{"compound": "amorphous InGaZnO4", "system": "O atom (bonded to 1 In, 1 Ga and 1 Zn; to 1 In, 1 Ga and 2 Zn without the defect; 2.72 Å from the defect) at an O vacancy (charge 0; the missing O was bonded to 1 In, 1 Ga and 1 Zn; nearest metals In at 1.4 Å, Ga at 1.6 Å, Zn at 2.3 Å, Zn at 2.8 Å and Zn at 3.0 Å)", "method": "HSE06 on r2SCAN geometries", "remark": "such values missed their lab check; a learned potential made the glass", "¹⁷O quadrupole coupling constant (C_Q) [MHz]": 1.98}